{"compound": "CuO3Ta", "space_group": "R-3c", "system": "ion: O, by: vacancy, directions: 3", "method": "r2SCAN (on a learned potential's structures, which DFT didn't relax again where its forces were small, with any size correction from that potential's own relaxations)", "remark": "here with no correction for the supercell's size", "3D O vacancy migration barrier [eV]": 0.90}
{"compound": "lanthanum dititanate", "space_group": "Cmc21", "method": "r2SCAN+U (on a learned potential's structures, which DFT didn't relax again where its forces were small, with any size correction from that potential's own relaxations)", "remark": "here with no correction for the supercell's size", "3D O vacancy migration barrier [eV]": 1.47}
{"compound": "CuNbO6W", "space_group": "R3", "system": "ion: O, by: vacancy, directions: 3", "method": "r2SCAN+U (on a learned potential's structures, which DFT didn't relax again where its forces were small, with any size correction from that potential's own relaxations)", "remark": "here with no correction for the supercell's size", "3D O vacancy migration barrier [eV]": 0.54}